r2SCAN on HSE06 geometries run on ZrSiO4 in I41/amd, P on Si's site next to P on Si's site, charge +1, spin 1/2, about Cs symmetry, nucleus: O with 1 Si at 1.61 Å and 2 Zr at 2.18 to 2.21 Å, 2.18 Å from the atom with the most spin (remark: this charge is never the stable one; in a test radical the isotropic part was over 25% off the all-electron value) finished: ¹⁷O isotropic hyperfine coupling constant = 2.28 MHz, anisotropic ¹⁷O hyperfine coupling constant b (A∥ = a + 2b) = -1.30 MHz
PBEsol on HSE06 geometries run on ordered Hf0.5Zr0.5O2 in Pc, Mn at the Hf position (Mn_Hf), polar orthorhombic phase, Hf and Zr in alternate (001) planes, charge -1, spin 2, about C1 symmetry, nucleus: O with 2 Zr at 2.07 to 2.17 Å, 1 Hf at 2.15 Å and 1 Mn at 2.44 Å, 2.44 Å from the atom with the most spin finished: ¹⁷O isotropic hyperfine coupling constant = -7.05 MHz, anisotropic ¹⁷O hyperfine coupling constant b (A∥ = a + 2b) = -1.87 MHz, CQ(¹⁷O) = -1.52 MHz, N↑ − N↓ in the atom's Voronoi cell = 0.048 electrons
r2SCAN on HSE06 geometries run on HfSiO4 in I41/amd, Si on Hf's site next to Ti on Hf's site, charge -1, spin 1/2, about Cs symmetry, nucleus: O with 1 Si at 1.63 Å, 1 Ti at 2.11 Å and 1 Hf at 2.23 Å, 2.11 Å from the atom with the most spin, mean of 2 alike (remark: in a test radical the isotropic part was over 25% off the all-electron value) finished: ¹⁷O isotropic hyperfine coupling constant = 5.05 MHz, anisotropic ¹⁷O hyperfine coupling constant b (A∥ = a + 2b) = -0.46 MHz
r2SCAN on HSE06 geometries run on m-HfO2, Li–Y complex (Li_i–Y_Hf), charge +1, spin 1/2, about C1 symmetry, nucleus: O with 3 Hf at 2.03 to 2.18 Å, 2.75 Å from the atom with the most spin (remark: a lower, rearranged state exists; in a test radical the isotropic part was over 25% off the all-electron value) finished: ¹⁷O isotropic hyperfine coupling constant = -11.6 MHz, anisotropic ¹⁷O hyperfine coupling constant b (A∥ = a + 2b) = -10.7 MHz
r2SCAN on HSE06 geometries run on MgO, vacancy–Ti complex (V_Mg–Ti_Mg), charge -1, spin 1/2, about Cs symmetry, nucleus: O with 6 Mg at 2.08 to 2.14 Å, 4.69 Å from the atom with the most spin, mean of 2 alike (remark: in a test radical the isotropic part was over 25% off the all-electron value) finished: ¹⁷O isotropic hyperfine coupling constant = -0.59 MHz, anisotropic ¹⁷O hyperfine coupling constant b (A∥ = a + 2b) = -0.17 MHz
r2SCAN on HSE06 geometries run on beta-Ga2O3, Ta at the Ga position (Ta_Ga), charge +1, spin 1/2, on the Ga site with 6 O at a mean 2.00 Å, about Cs symmetry, nucleus: O with 4 Ga at 1.87 to 2.09 Å, 3.66 Å from the atom with the most spin, mean of 2 alike (remark: sensitive to the k-mesh; in a test radical the isotropic part was over 25% off the all-electron value) finished: ¹⁷O isotropic hyperfine coupling constant = -10.7 MHz, anisotropic ¹⁷O hyperfine coupling constant b (A∥ = a + 2b) = -0.67 MHz
r2SCAN on HSE06 geometries run on C-type Y2O3, Zr–Ca complex (Zr_Y–Ca_Y), charge +1, spin 1/2, on the Y site with 6 O at a mean 2.28 Å and the Y site with 6 O at a mean 2.28 Å, about C1 symmetry, nucleus: O with 4 Y at 2.22 to 2.37 Å, 2.98 Å from the atom with the most spin (remark: in a test radical the isotropic part was over 25% off the all-electron value) finished: ¹⁷O isotropic hyperfine coupling constant = -10.6 MHz, anisotropic ¹⁷O hyperfine coupling constant b (A∥ = a + 2b) = -11.1 MHz
PBEsol on HSE06 geometries run on alpha-Al2O3 in R-3c, vacancy–Ga complex (V_O–Ga_Al), charge -1, spin 1/2, about C1 symmetry, nucleus: O with 4 Al at 1.85 to 2.02 Å, 2.96 Å from the atom with the most spin finished: ¹⁷O isotropic hyperfine coupling constant = -41.6 MHz, anisotropic ¹⁷O hyperfine coupling constant b (A∥ = a + 2b) = -5.52 MHz, CQ(¹⁷O) = 2.51 MHz, N↑ − N↓ in the atom's Voronoi cell = 0.044 electrons
HSE run on antiferrodistortive SrTiO3, Tc at the Ti position (Tc_Ti), charge -1, spin 1, about C2h symmetry, nucleus: O with 1 Ti at 1.86 Å, 1 Tc at 2.02 Å and 4 Sr at 2.75 to 2.80 Å, 2.02 Å from the atom with the most spin, mean of 2 alike (remark: some of the distortion may be the host's own) finished: ¹⁷O isotropic hyperfine coupling constant = 0.60 MHz, anisotropic ¹⁷O hyperfine coupling constant b (A∥ = a + 2b) = 2.05 MHz, CQ(¹⁷O) = -2.05 MHz, asymmetry parameter η = 0.08, N↑ − N↓ in the atom's Voronoi cell = 0.052 electrons, site-projected net spin of p character (PAW sphere) = 0.026 electrons
PBEsol on HSE06 geometries run on ZnO, Ru at the Zn position (Ru_Zn), charge 0, spin 2, about Cs symmetry, nucleus: O with 3 Zn at 1.95 to 1.98 Å and 1 Ru at 2.08 Å, 2.08 Å from the atom with the most spin, mean of 2 alike finished: ¹⁷O isotropic hyperfine coupling constant = -9.78 MHz, anisotropic ¹⁷O hyperfine coupling constant b (A∥ = a + 2b) = -1.24 MHz, CQ(¹⁷O) = 0.50 MHz, N↑ − N↓ in the atom's Voronoi cell = 0.210 electrons
HSE run on α-quartz SiO2 in P3221, Zr on Si's site next to interstitial Li, charge 0, spin 1/2, about C2 symmetry, nucleus: O with 1 Si at 1.59 Å and 1 Zr at 1.95 Å, 1.95 Å from the atom with the most spin, mean of 2 alike finished: ¹⁷O isotropic hyperfine coupling constant = 4.95 MHz, anisotropic ¹⁷O hyperfine coupling constant b (A∥ = a + 2b) = -1.41 MHz, CQ(¹⁷O) = -2.48 MHz, asymmetry parameter η = 0.05, N↑ − N↓ in the atom's Voronoi cell = 0.031 electrons, local s-channel spin population (PAW-sphere projection) = -0.001 electrons
DD-PBE0 on HSE06 geometries run on tetragonal GeO2, Fe at the Ge position (Fe_Ge), charge -1, spin 5/2, about D2h symmetry, nucleus: O with 2 Ge at 1.84 to 1.85 Å and 1 Fe at 1.96 Å, 1.96 Å from the atom with the most spin, mean of 4 alike finished: ¹⁷O isotropic hyperfine coupling constant = -13.3 MHz, anisotropic ¹⁷O hyperfine coupling constant b (A∥ = a + 2b) = -2.54 MHz, N↑ − N↓ in the atom's Voronoi cell = 0.108 electrons